Calculated properties

Formula  System  Functional  Remark  ε(0/-1) − E$_{VBM}$, 4H-SiC [eV]  ε(0/-2) − E$_{VBM}$, 4H-SiC [eV]  ε(-1/-2) − E$_{VBM}$, 4H-SiC [eV]
regular near-interface C-C bond in SiO$_{2}$/polar-face 4H-SiC (model 4)  1.1 Å into the 4H-SiC from interface 1, the Si face, (0001), of 4H-SiC against SiO2, at a site bonded to 1 C + 3 Si  TASK  one site in one model; one charge is only metastable; the same calculation in HSE06 missed its lab check  3.89  3.61  3.32